Computed values

According to DFT-r2SCAN, Mg3PSb in R3c has a bulk modulus of 48 GPa.

At the AFQMC on cohesion (with the RPA's size correction) level, AgMoRbS4 in I-4 shows a cohesive energy by AFQMC of 3.87 eV per atom and a share of the cohesive energy that comes from correlation of 63 %.

According to r2SCAN+rVV10, Bi2Hf2Si3 in Pmmn has a density of 9.35 g/cm³, an energy above competing phases of 191 meV/atom, a cohesive energy of 5.02 eV/atom and a states at Fermi level of 0.48 per eV per atom.

According to r2SCAN+rVV10, O7RuY2 in P4/mbm has a volume of 12.4 Å³/atom.

According to r2SCAN+rVV10, BiO4Pt in P1 has an energy of formation of -0.94 eV/atom.

At the r2SCAN+U level, Mn3NaO12V4 in Im-3 shows an energy of formation of -2.33 eV/atom.

At the r2SCAN+U level, CrO6Ti2 in I41md shows an energy of formation of -2.85 eV/atom.

According to r2SCAN+rVV10, the (20-1) BrSb surface in P21/m has a surface energy of 0.14 J/m2.